Simulation summary

rutile GeO2 in P42/mnm, He migration by the interstitial mechanism, path: the lowest for long-range travel along one line, charge 0 by HSE06 (remark: not checked against measurements) -> lowest principal value of the migration dipole tensor, P_saddle − ⟨P_ground⟩ with the ground state averaged over its orientations (positive when it dilates the lattice) -0.1 eV, intermediate principal value of the saddle-point elastic dipole tensor relative to the orientation-averaged ground state (positive = expansive) 0.9 eV, max. principal value of the migration dipole tensor, transition state minus orientational average of the ground state (> 0 for expansion) 0.9 eV